According to r²SCAN+rVV10, a P atom occupying an O lattice site (PO) in LiH2OCl in Pmma (sublattice concentration 1/8) has a substitution energy E_sub of 5.74 eV.

At the HSE level, a F atom occupying an O lattice site (FO) (site 5 of 5) in H2CuSeO5 in P-1 (sublattice concentration 1/20) (remark: doubtful: it includes the strain energy of another functional's geometry) shows a substitution energy E_sub of -0.19 eV.

According to rev-vdW-DF2, an Y atom occupying a La lattice site (YLa) (site 1 of 2) in triclinic La2W2O9 (sublattice concentration 1/4) (remark: doubtful: it includes the strain energy of another functional's geometry) has a substitution energy E_sub of 0.58 eV.

According to SevenNet-0 (machine-learned potential), a Cd atom occupying a Zn lattice site (CdZn) in LaAuZnAs2 in P3m1 (sublattice concentration 1/9) has a substitution energy E_sub of 0.00 eV.

According to SevenNet-l3i5 (machine-learned potential), a Ti atom occupying a Lu lattice site (TiLu) in LuAG in Ia-3d (sublattice concentration 1/12) has a substitution energy E_sub of 3.18 eV.

At the HSE level, a C atom occupying a N lattice site (CN) (next to 2 Mg, 3 Nb and 1 Sc) in MgScNb2N4 in P2/m (sublattice concentration 1/16) (remark: doubtful: the cells may differ in a second way, such as a distortion that only some of them made, so their differences needn't come from the stated change) shows a substitution energy E_sub of 0.98 eV.

According to r²SCAN, Mg substituting for In (site 5 of 5) in In5Al2N3As4 in R3m (1 in 15) has a substitution energy E_sub of -0.80 eV.

At the HSE level, a Nb atom occupying a Zr lattice site (NbZr) (site 1 of 3) in Zr5TiN6 in C2/m (sublattice concentration 1/15) (remark: doubtful: it includes the strain energy of another functional's geometry) shows a substitution energy E_sub of 1.41 eV.

At the GGA-PBEsol level, a Pb atom occupying a Pt lattice site (PbPt) (site 1 of 2) in Pt3Al in I4/mcm (sublattice concentration 1/24) shows a substitution energy E_sub of 1.39 eV.

At the r²SCAN level, a Te atom occupying a Cl lattice site (TeCl) in cesium silver indium chloride in I4/mmm (sublattice concentration 1/18) shows a substitution energy E_sub of 3.26 eV.

According to PET-OMat-S+D3(BJ) (machine-learned potential), a Zr atom occupying a Ga lattice site (ZrGa) (4-fold site) in monoclinic gallium(III) oxide (sublattice concentration 1/12) has a substitution energy E_sub of -2.44 eV.

At the rVV10 level, a Br atom occupying a S lattice site (BrS) in 1T-niobium disulfide (sublattice concentration 1/18) shows a substitution energy E_sub of -0.57 eV.

According to HSE, P substituting for Ge in α-PbO2-type GeO2 in Pbcn (1 in 8) (remark: doubtful: it includes the strain energy of another functional's geometry) has a substitution energy E_sub of 2.29 eV.

At the r²SCAN level, Pb substituting for Al in beta1-Cu3Al in Fm-3m (1 in 8) shows a substitution energy E_sub of 2.24 eV.

At the r²SCAN+rVV10 level, a Nb atom occupying a Ti lattice site (NbTi) (14-fold site) in Ti3Co4Zn in R-3m (sublattice concentration 1/12) (remark: doubtful: it includes the strain energy of another functional's geometry) shows a substitution energy E_sub of 0.63 eV.

According to r²SCAN+SOC, a Ti atom occupying a vanadium lattice site (Ti_V) in VRuPtNi in Pmmm (sublattice concentration 1/8) (remark: doubtful: it includes the strain energy of another functional's geometry) has a substitution energy E_sub of -1.17 eV.

At the MACE-MPA-0 (machine-learned potential) level, a Fe atom occupying a Ge lattice site (FeGe) in Cu2CdGeSe2Te2 in C2 (sublattice concentration 1/4) shows a substitution energy E_sub of 0.77 eV.

According to PET-OMat-S (machine-learned potential), a Nb atom occupying a W lattice site (NbW) (next to 2 Ge and 8 Si) in WMoGeSi3 in P4/mmm (sublattice concentration 1/8) has a substitution energy E_sub of -0.66 eV.

According to HSE, a Sb atom occupying a Te lattice site (SbTe) (site 2 of 3) in ordered PbSe0.5Te0.5 in Pm (sublattice concentration 1/6) (remark: doubtful: it includes the strain energy of another functional's geometry) has a substitution energy E_sub of 1.54 eV.

According to GGA-PBEsol, a Pb atom occupying a Mo lattice site (PbMo) (site 2 of 4) in ordered W0.375Mo0.625 in P4mm (sublattice concentration 1/20) has a substitution energy E_sub of 2.59 eV.

According to r²SCAN, an Ir atom occupying a Co lattice site (IrCo) in Ti2Rh2CoCuAl2 in P-4m2 (sublattice concentration 1/4) has a substitution energy E_sub of -1.11 eV.

At the PET-MAD-S 1.6 (machine-learned potential) level, a P atom occupying a Sb lattice site (PSb) in Ca4InSb in P4/mmm (sublattice concentration 1/4) shows a substitution energy E_sub of 0.15 eV.

At the BEEF-vdW level, an As atom occupying a Sn lattice site (AsSn) in Pd7Sn in Fm-3m (sublattice concentration 1/4) shows a substitution energy E_sub of 1.05 eV.

According to GGA-PBEsol, a Pb atom occupying a Ge lattice site (PbGe) (site 1 of 2) in Ba4Ge2O in P2_1/m (sublattice concentration 1/8) has a substitution energy E_sub of 0.01 eV.

At the LDA level, a Ga atom occupying a Zn lattice site (GaZn) (next to 1 Ni, 7 Rh and 6 Zn) in Rh2NiZn3 in P-3m1 (sublattice concentration 1/18) (remark: doubtful: it includes the strain energy of another functional's geometry) shows a substitution energy E_sub of -0.97 eV.

According to HSE, a Mn atom occupying a Ni lattice site (Mn_Ni) in V3Ni in Pm-3n (sublattice concentration 1/8) has a substitution energy E_sub of 1.35 eV.

At the r²SCAN level, a Cl atom occupying a N lattice site (ClN) (next to 2 Hf and 4 Sc) in Sc5Hf3N8 in R-3m (sublattice concentration 1/16) (remark: doubtful) shows a substitution energy E_sub of 4.06 eV.

At the r²SCAN+SOC level, Ge substituting for In in CuHg2InS4 in Pmn21 (1 in 4) shows a substitution energy E_sub of 1.91 eV.

According to GGA-PBEsol, a Ru atom occupying a Fe lattice site (RuFe) in cubic perovskite strontium ferrate(IV) (sublattice concentration 1/7) (remark: doubtful: the cell isn't fully relaxed) has a substitution energy E_sub of 1.23 eV.

According to PET-OMat-S (machine-learned potential), an I atom occupying a Br lattice site (IBr) (4-fold site) in CsLi2Br3 in P-4m2 (sublattice concentration 1/24) has a substitution energy E_sub of 0.73 eV.

According to PET-OMAD-S (machine-learned potential), a Mo atom occupying a Ta lattice site (MoTa) in hexagonal ditantalum nitride in P-31m (sublattice concentration 1/18) has a substitution energy E_sub of 0.81 eV.

At the SevenNet-l3i5 (machine-learned potential) level, Cl substituting for O in antiperovskite Ca3SnO in Pm-3m (1 in 7) shows a substitution energy E_sub of 3.08 eV.